DFT results

According to r2SCAN+U+rVV10, triclinic GeW2O7 [P1] has a computed Eg of 1.36 eV.
According to HSE, scheelite-type SrMoO4 has a computed Eg of 5.25 eV.
According to r2SCAN+U, monoclinic Bi4Fe2O9 [Pc] has a computed Eg of 2.37 eV.
At the r2SCAN+U level, rhombohedral CaTiO2 [R-3m] shows a computed Eg of 1.03 eV.
At the HSE level, Li2Sc3AsS4 [R-3m] shows a computed Eg of 0.58 eV.
According to HSE, monoclinic Sb2O3F4 [C2/c] has a computed Eg of 3.79 eV.
At the r2SCAN+rVV10 level, tetragonal Sc2OsCd [P4/mmm] shows a computed Eg of 0.00 eV.
At the HSE level, orthorhombic CaMn3O4 [Pmn21] shows a computed Eg of 2.27 eV.
According to r²SCAN, HoAgO2 [R-3m] (remark: 4f levels left out) has a computed Eg of 2.75 eV.
At the r2SCAN+rVV10 level, trigonal PdCrSe3 [P3] shows a computed Eg of 0.00 eV.
According to r²SCAN, monoclinic Ba9B60O20 [P21] has a computed Eg of 0.08 eV.
At the r²SCAN level, Ir2SiO6 [P42/mnm] shows a computed Eg of 0.00 eV.
According to r²SCAN, orthorhombic Mg3ScN3 [Ima2] has a computed Eg of 2.07 eV.
At the r²SCAN level, Ti5TaB9 [Cmcm] shows a computed Eg of 0.00 eV.
According to r2SCAN+rVV10, triclinic Au4(Se2)2(S2O6)Se2 [P-1] has a computed Eg of 0.64 eV.
At the HSE level, trigonal TeS2 [P-3m1] shows a computed Eg of 0.68 eV.
At the r²SCAN level, tetragonal ordered W0.5Mo0.5Si2 [P4/mmm] shows a computed Eg of 0.00 eV.
According to r²SCAN, rhombohedral ScTh2N3Se [R3m] has a computed Eg of 1.46 eV.
According to vdW-DF-cx, GaSe [C2] has a computed Eg of 0.45 eV. Experiment gives GaSe (phase not stated) a band gap of 2.0 eV (approximate value).
According to HSE, tetragonal Ba2SiP4 [I-42d] has a computed Eg of 1.56 eV.
At the HSE level, Sc2GaP [Cmcm] shows a computed Eg of 0.00 eV.
At the r2SCAN+rVV10 level, monoclinic Zn2In2S5 [P21/c] (no spin) shows a computed Eg of 2.11 eV. In the lab, Zn2In2S5 (hexagonal) shows an optical gap of 2.5 eV (300 K, fundamental absorption edge).
According to HSE, cubic Cd3RhO6 [Ia-3] has a computed Eg of 0.87 eV.
At the r2SCANh level, orthorhombic BaCaSn [Pnma] shows a computed Eg of 0.84 eV.
At the HSE level, hexagonal MgBe3TiB3P3O18 [P-6c2] shows a computed Eg of 4.46 eV.
At the HSE06+D3 level, tetragonal PtGa2SiS6 [P42/m] shows a computed Eg of 2.18 eV.
At the HSE level, chalcopyrite LiGaTe2 shows a computed Eg of 2.53 eV. In the lab, LiGaTe2 (I-42d) shows a band gap of 2.41 eV (chalcopyrite, single crystal, 298 K).
According to r2SCAN+rVV10, hexagonal La3MoAs5 [P63/m] has a computed Eg of 0.00 eV.
According to HSE, Ca2Si [Fm-3m] has a computed Eg of 1.01 eV. In the lab, Ca2Si (Pnma) shows a band gap of 0.9 eV (298 K, from conductivity slope or optical absorption edge, not stated which).
At the r2SCAN+U level, monoclinic FeSbO4 [P21/c] shows a computed Eg of 2.49 eV.
According to HSE, SrCdHf2O6 [Pmn21] has a computed Eg of 4.65 eV.
According to r2SCAN+rVV10, monoclinic Ga3S4 [Cc] has a computed Eg of 2.83 eV.